We ran r2SCAN meta-GGA on Zn3Hg2MgSe6 in P3m1 (remark: without LO-TO splitting) and found that its highest optical phonon frequency at Γ is 313 cm-1.
When AlInSb2 in Pmm2 is calculated with DFT (PBEsol) (remark: without LO-TO splitting), the highest optical phonon frequency at Γ is 316 cm-1.
We ran MACE-MPA-0+D3(BJ) (machine-learned potential) on AuK5O2Se in P4/mmm (on the lattice of K5AuO2Te) (remark: without LO-TO splitting) and found that its highest optical phonon frequency at Γ is 558 cm-1.
We ran r2SCAN meta-GGA on RhAsSe in P213 (+1.5% biaxial strain in the (111) plane) (remark: without LO-TO splitting) and found that its highest optical phonon frequency at Γ is 269 cm-1.
We ran DFT (PBEsol) on Cu2ScMg in Fm-3m (-2% biaxial strain in the (111) plane) (remark: without LO-TO splitting) and found that its highest optical phonon frequency at Γ is 296 cm-1.
We ran PET-MAD-S 1.6 (machine-learned potential) on BaSnF6 in Fm-3m (+1.6% biaxial strain in the (001) plane) (remark: without LO-TO splitting) and found that its highest optical phonon frequency at Γ is 585 cm-1.
When V3Ba2O9 in P21 (-0.5% biaxial strain in the (001) plane) is calculated with r2SCAN meta-GGA (remark: without LO-TO splitting), the highest optical phonon frequency at Γ is 949 cm-1.
When SnPb2SSe2 in P-3m1 (+2% biaxial strain in the (10-10) plane, other dimensions held) is calculated with r2SCAN meta-GGA (remark: without LO-TO splitting), the highest optical phonon frequency at Γ is 195 cm-1.
We ran PET-OMat-S (machine-learned potential) on monoclinic Cu2GeS3 in Cc (remark: without LO-TO splitting) and found that its highest optical phonon frequency at Γ is 374 cm-1.
When Ag3CoC6As6 in P-31m is calculated with PET-OMat-S (machine-learned potential) (remark: without LO-TO splitting), the highest optical phonon frequency at Γ is 1089 cm-1.
We ran PET-MAD-S 1.6 (machine-learned potential) on Zn2CuMg3 in P4/mmm (remark: doubtful: it relaxed to a cell whose proportions differ from the given one's by over 8%; without LO-TO splitting) and found that its highest optical phonon frequency at Γ is 281 cm-1.
When SrBaS2O8 in R-3 (on the lattice of BaSrSe2O8) is calculated with r2SCAN meta-GGA (remark: without LO-TO splitting), the highest optical phonon frequency at Γ is 1156 cm-1.
We ran r2SCAN meta-GGA on AlGa3N3Sb in Cm (on the lattice of In3AlN3Sb) (remark: without LO-TO splitting) and found that its highest optical phonon frequency at Γ is 563 cm-1.
We ran DFT (PBEsol) on MoTa8W3 in Immm (at 16 GPa) (remark: without LO-TO splitting) and found that its highest optical phonon frequency at Γ is 238 cm-1.
We ran HSE06 hybrid DFT on Al5AsSb4 in R3m (at 1.5 GPa) (remark: without LO-TO splitting) and found that its highest optical phonon frequency at Γ is 372 cm-1.
When RbTlCuAuI4 in C2 (-0.5% uniaxial strain along [100]) is calculated with PET-OMat-S (machine-learned potential) (remark: without LO-TO splitting), the highest optical phonon frequency at Γ is 242 cm-1.
When Si4GeSn3 in P2 is calculated with HSE06 hybrid DFT (remark: without LO-TO splitting), the highest optical phonon frequency at Γ is 431 cm-1.
We ran r2SCAN meta-GGA on Ge2Sn4SiC in Amm2 (-1.6% uniaxial strain along [100]) (remark: without LO-TO splitting) and found that its highest optical phonon frequency at Γ is 488 cm-1.
We ran DFT-LDA on Ta2RuRh in Fm-3m (remark: without LO-TO splitting) and found that its highest optical phonon frequency at Γ is 132 cm-1.
When Mo2SnCGe2 in I-4m2 is calculated with r2SCAN meta-GGA (remark: without LO-TO splitting), the highest optical phonon frequency at Γ is 628 cm-1.
When Al2MnV in F-43m (-2% uniaxial strain along [110]) is calculated with DFT (PBEsol) (remark: without LO-TO splitting), the highest optical phonon frequency at Γ is 429 cm-1.
When Ga4CdP4Se in R3m is calculated with r2SCAN meta-GGA (remark: without LO-TO splitting), the highest optical phonon frequency at Γ is 375 cm-1.
When BTaO4 in F-43m is calculated with r2SCAN meta-GGA (remark: without LO-TO splitting), the highest optical phonon frequency at Γ is 1163 cm-1.
We ran rVV10 on InBr2I in C2/m (remark: without LO-TO splitting) and found that its highest optical phonon frequency at Γ is 152 cm-1.